Calculations on CaTlO6I (P312) with r2SCAN (remark: doubtful) yield a hole mass (harmonic mean over directions) of 4.458 m_e.

With LDA, we obtain for Ta2SiP3 (P-4m2) (on the lattice of Hf2SiP3) a density of states within about 0.2 eV of the Fermi level of 0.305 states/eV per atom.

With LDA, we obtain for rhombohedral CaNbO3 (R3c, no. 161) a density of states within about 0.2 eV of the Fermi level of 0.325 states/eV per atom.

With PBEsol, we obtain for Ba3SrHf4O12 (Amm2) (+3.6% biaxial strain in the (001) plane, other dimensions held) a mean distance to the nearest neighbour of 2.262 Å, a shortest distance from O to its first shell of neighbours of 2.073 Å and a longest distance from O to its first shell of neighbours of 2.152 Å.

With rVV10, we obtain for Ge3S4Se2 (P3m1) a lowest optical phonon at the zone centre (negative if imaginary) of 21.61 cm⁻¹.

With HSE12, we obtain for triclinic Lu3AuO6 (P-1, no. 2) a calculated band gap of 4.23 eV.

Calculations on hexagonal ordered GdCuGe0.5Sn0.5 (P-6m2, no. 187) with HSE06 yield an energy of formation of -0.66 eV per atom.

Calculations on rhombohedral LaBiRuAlO6 (R3, no. 146) with LDA (remark: doubtful: it includes the strain energy of another functional's geometry) yield an energy of mixing from La2RuAlO6 and Bi2RuAlO6 in the R-3 structure of -3.855 meV/atom.

Calculations on In5Sb3Te3 (Pmm2) with HSE06 yield a calculated band gap of 0.63 eV.

With r2SCAN+SOC, we obtain for PbRuTeO6 (P312) (-2% biaxial strain in the (0001) plane) a net moment of 0.22 μB per atom.

With HSE06, we obtain for tetragonal WPtCd (P4/nmm, no. 129) a volume of 16.9 Å³ per atom.

With r2SCAN, we obtain for hexagonal Mg4Ta2O9 (P63/m, no. 176) a lowest optical phonon at the zone centre (negative if imaginary) of -149.0 cm⁻¹, a mean electronic relative permittivity of 3.495, a long-wavelength refractive index (mean over directions) of 1.870 and a birefringence (extraordinary less ordinary index) of -0.117.

With HSE06, we obtain for tetragonal ordered Hf1.5Ti0.5Rh (P4mm, no. 99) ((001) biaxial strain, ε∥ = -2.25%, ε⊥ = 0) a calculated band gap of 0.00 eV.

Calculations on Sn3C5 (P-43m) with PBEsol yield a lowest optical phonon at the zone centre (negative if imaginary) of 145.5 cm⁻¹.

Calculations on tetragonal ZnZr2Sn (I4/mmm, no. 139) with MACE-MPA-0 (machine-learned potential) yield a volume of 20.4 Å³ per atom.

Calculations on BaTa2P2 (I4/mmm) with PET-OMat-S (machine-learned potential) yield a volume of 22.3 Å³ per atom.

With PBEsol, we obtain for monoclinic Sr3Ca3GeO8 (C2/m, no. 12) a volume of 15.1 Å³ per atom.

Calculations on tetragonal Al2Co (P4/mmm, no. 123) with EAM (force field) yield a bulk modulus of 97 GPa.

Calculations on tetragonal ordered Hf0.5Zr0.5RuAs (P-4m2, no. 115) with r2SCAN yield an energy of formation of -0.65 eV per atom.

Calculations on tetragonal Fe3GaAl2 (P4/mmm, no. 123) (under biaxial strain of -2.4% in the (001) plane) with PET-OMat-S (machine-learned potential) yield an energy relative to the unstrained cell of 7.266 meV/atom and a mean in-plane stress, positive in tension of -4.082 GPa.

With r2SCAN, we obtain for cubic CsCdCl3 (Pm-3m, no. 221) ((001) biaxial strain, ε∥ = +4.5%, ε⊥ = 0) a lowest optical phonon at the zone centre (negative if imaginary) of 43.96 cm⁻¹.

With r2SCAN, we obtain for hexagonal Hf2PdN (P63/mmc, no. 194) a density of 13.05 g/cm³, a mean distance to the nearest neighbour of 2.396 Å, a lattice constant a of 3.184 Å, a lattice constant c of 13.84 Å and a mean distance from the Hf site to its 3 nearest neighbours of 2.247 Å.

With HSE06, we obtain for tetragonal Co2HfSi2 (I4/mmm, no. 139) (under biaxial strain of +1% in the (110) plane) a lowest optical phonon at the zone centre (negative if imaginary) of 132.4 cm⁻¹.

Calculations on tetragonal Bi3O4Cl (P4/mmm, no. 123) (cell parameters taken from Bi3O4Br) with r2SCAN (remark: without LO-TO splitting) yield a top optical phonon of 500 cm⁻¹.